When GeSi3 in Fmm2 is calculated with DFT (PBEsol), the bulk modulus is 80 GPa.
When Mg2TiSiO6 in R3 is calculated with DFT-LDA, the bulk modulus is 198 GPa.
We ran DFT (PBEsol) on GaAl2NP2 in P3m1 and found that its bulk modulus is 103 GPa.
We ran RPBE on IrRhAl2 in P4/mmm (1/1 superlattice) and found that its bulk modulus is 203 GPa.
When Ga4PN3 in P-43m is calculated with DFT (PBEsol), the bulk modulus is 147 GPa.
When TiVCN in P3m1 is calculated with DFT (PBEsol), the bulk modulus is 284 GPa.
When MgNiP in F-43m is calculated with DFT (PBEsol), the bulk modulus is 117 GPa.
When MoSeTe in R3m is calculated with PBE+D3(BJ), the bulk modulus is 54 GPa.
We ran DFT (PBEsol) on α-alane (AlH3) (-1% isotropic strain within the (10-10) plane) and found that its bulk modulus is 43 GPa. When unstrained AlH3 (R-3c) is measured, the bulk modulus is 47.9 GPa (298 K, DAC XRD compression).
We ran DFT (PBEsol) on AgAl in P63/mmc and found that its bulk modulus is 105 GPa.
When RbKCl2 in P4/mmm is calculated with PET-OMAD-S (machine-learned potential), the bulk modulus is 17 GPa. When K0.5Rb0.5Cl (alloy, rock salt, Fm-3m) is measured, the bulk modulus is 16.9 GPa (300 K, adiabatic, from single-crystal constants, resonance).
We ran DFT (PBEsol) on HfMoSi4 in P4/mmm and found that its bulk modulus is 176 GPa.
We ran DFT (PBEsol) on 2H-SiC in P63mc (+1.5% isotropic strain within the (10-10) plane) and found that its bulk modulus is 202 GPa. When unstrained SiC (β (cubic), F-43m) is measured, the bulk modulus is 224 GPa.
When TaNbC2 in P4/mmm is calculated with PET-MAD-S 1.6 (machine-learned potential), the bulk modulus is 235 GPa.
We ran PET-OMAD-S (machine-learned potential) on InGa2AlP4 in P-4m2 and found that its bulk modulus is 75 GPa.
We ran DFT (PBEsol) on B2 MgAg in Pm-3m (at p = 10 GPa) and found that its bulk modulus is 117 GPa. When MgAg (beta', Pm-3m) at ambient pressure is measured, the bulk modulus is 65.5 GPa (single crystal, 300 K, from single-crystal elastic constants).
We ran DFT (PBEsol) on Ga4Sb3P in P-43m and found that its bulk modulus is 57 GPa.
We ran PET-MAD-S 1.6 (machine-learned potential) on Al3N2P in P3m1 and found that its bulk modulus is 145 GPa.
When TaMo2Pt in P42/mmc is calculated with PET-MAD-S 1.6 (machine-learned potential), the bulk modulus is 215 GPa.
We ran PET-OMAD-S (machine-learned potential) on VFe2In in Fm-3m and found that its bulk modulus is 212 GPa.
We ran DFT (PBEsol) on ThCr2Si2-type ScCo2Si2 and found that its bulk modulus is 172 GPa.
When TiW2Al in P4/mmm is calculated with r2SCAN meta-GGA, the bulk modulus is 190 GPa.
When rock-salt SrSe (under uniaxial strain of -0.75% in the [001] direction) is calculated with DFT (PBEsol), the bulk modulus is 47 GPa. As measured, unstrained SrSe (Fm-3m) has a bulk modulus of 46.7 GPa (298 K, isothermal).
When wurtzite HgTe in P63mc is calculated with PET-OMAD-S (machine-learned potential), the bulk modulus is 38 GPa. Measurements on HgTe (zincblende, F-43m) find a bulk modulus of 42.3 GPa.